MgCd3HgTe5 (R3m) was studied in HSE06 hybrid DFT, where its calculated energy gap equals 1.12 eV.

Within r2SCAN+SOC, NaBaZr2O6 (P4/mmm, tetragonal) (on the lattice of NaBaNb2O6) is found to have a calculated energy gap of 0.00 eV.

Within HSE06 hybrid DFT, MgCdZn2Te4 (I-4) is found to have a calculated energy gap of 2.25 eV.

Within HSE06 hybrid DFT, Pb3SiGe4 (Pmm2, orthorhombic) is found to have a calculated energy gap of 0.00 eV.

CaSn3Se4 (Pm-3m, cubic) was studied in HISS, where its calculated energy gap equals 0.00 eV.

Within r2SCAN meta-GGA, NbVFe (Imma) is found to have a calculated energy gap of 0.00 eV.

CsCuSe (Cmcm, orthorhombic) (-2.4% uniaxial strain along [100]) was studied in PBE0+SOC, where its calculated energy gap equals 3.38 eV.

Within DFT-LDA, HgScAu2Si2 (P-6m2, hexagonal) is found to have a calculated energy gap of 0.00 eV.

Mg3VRh4 (R-3m) was studied in HSE06 hybrid DFT, where its calculated energy gap equals 0.00 eV.

ordered Ga0.5Al0.5N (P4/nmm, tetragonal) was studied in r2SCAN meta-GGA, where its calculated energy gap equals 2.65 eV.

AgAl4Si (I4_1/amd, tetragonal) was studied in mBEEF, where its calculated energy gap equals 0.00 eV.

Within DFT (PBEsol), In7P2As2Sb3 (R3m, rhombohedral) (+1.2% uniaxial strain along [0001]) is found to have a calculated energy gap of 0.00 eV.

ZrAu2Al (P6_3/mmc, hexagonal) was studied in HSE06 hybrid DFT, where its calculated energy gap equals 0.00 eV.

Within DD-RSH-CAM, Ag2PbSiTe4 (I-42m) (on the lattice of Ag2CdSiTe4) is found to have a calculated energy gap of 0.64 eV.

Within DD-r2SCANH, Ga2Al2PSb3 (Cm, monoclinic) is found to have a calculated energy gap of 1.17 eV.

Within PBEsol+D3(BJ), BeCuGaS3 (Cm) is found to have a calculated energy gap of 1.39 eV.

Within HSE06 hybrid DFT, MgScPt (P21/m) is found to have a calculated energy gap of 0.00 eV.

Within HSE06 hybrid DFT, Ga5AlAs6 (P3m1) is found to have a calculated energy gap of 1.44 eV.

PdNi2Cd3 (P4/mmm, tetragonal) was studied in WC, where its calculated energy gap equals 0.00 eV.

Within revPBE0, RbLa2TlSe4 (P-6m2, hexagonal) (on the lattice of RbY2TlSe4) is found to have a calculated energy gap of 2.92 eV.

VIr3 (Pm-3m) was studied in OFR2, where its calculated energy gap equals 0.00 eV.

Within DFT-LDA, ScGaAl2N4 (Cmmm, orthorhombic) is found to have a calculated energy gap of 2.05 eV.

Within DFT-LDA, In3Sn (Pmmn, orthorhombic) is found to have a calculated energy gap of 0.00 eV. In the lab, In3Sn (I4/mmm) shows a band gap of 0 eV (a metal, no gap).

Within HSE12+SOC, Ti3WN2 (Imma, orthorhombic) is found to have a calculated energy gap of 0.00 eV.

Within mBEEF, Ba2GaSi3 (Pmm2, orthorhombic) is found to have a calculated energy gap of 0.00 eV.

beta-Si3N4 (P63/m) (+1.12% shear strain between [0001] and [11-20]) was studied in vdW-DF3-opt2, where its calculated energy gap equals 4.29 eV. As measured, unstrained Si3N4 (amorphous) has a band gap of 5.0 eV (298 K).

Within HSE06 hybrid DFT, CsTlIn2Br4 (P2/m, monoclinic) (on the lattice of CsTlIn2I4) is found to have a calculated energy gap of 3.28 eV.

Within rVV10, SbO2At (Cmcm, orthorhombic) (-1% biaxial strain in the (001) plane) is found to have a calculated energy gap of 0.00 eV.

Within HSEsol, TiCu2 (Fd-3m) is found to have a calculated energy gap of 0.00 eV.

Within MS-PBEl, In2Au3Sb5 (R3m, rhombohedral) is found to have a calculated energy gap of 0.00 eV.

KGeP (P6_3mc, hexagonal) was studied in TASK, where its calculated energy gap equals 1.62 eV.

Within HSE06 hybrid DFT, CoCu2In2 (P3m1, trigonal) is found to have a calculated energy gap of 0.00 eV.